Calculated properties

When SrHf7C8 (Fmmm, No. 69) (small pair separation) is calculated with PET-OMat-S (machine-learned potential), the pair interaction energy E_int (negative values indicate attraction) is -0.490 eV.
When Mg5InY8Ga2 (P4/mmm) (middle pair) is calculated with LDA (remark: doubtful: it includes the strain energy of another functional's geometry), the pair interaction energy E_int (negative values indicate attraction) is -0.013 eV.
When Ag4Te11SI4 (P1) (close pair) is calculated with GGA-PBEsol (remark: doubtful: it relaxed to a cell whose proportions differ from the given one's by over 8%), the pair interaction energy E_int (negative values indicate attraction) is -0.037 eV.
When Mg5NiRh5P (P1, No. 1) (widely separated impurity pair) is calculated with AM05 (remark: doubtful: it includes the strain energy of another functional's geometry), the pair interaction energy E_int (negative values indicate attraction) is 0.091 eV.
We ran TM on Mg3Pb12Te2S10Se3 (Cm, No. 8) (small pair separation) (remark: doubtful: it includes the strain energy of another functional's geometry) and found that its pair interaction energy E_int (negative values indicate attraction) is -0.170 eV.
When Mg7PdC4 (Immm) (close pair) is calculated with LDA (remark: doubtful: it includes the strain energy of another functional's geometry), the pair interaction energy E_int (negative values indicate attraction) is -0.387 eV.
When Fe8CoPt5Ni2 (P-1) (far pair) is calculated with r²SCAN (remark: doubtful: the cell, or its vacuum, may be too small for this result), the pair interaction energy E_int (negative values indicate attraction) is -0.004 eV.
We ran PET-OMat-S (machine-learned potential) on Cu7IrAl8O16 (P2/m) (far pair) and found that its pair interaction energy E_int (negative values indicate attraction) is 0.003 eV.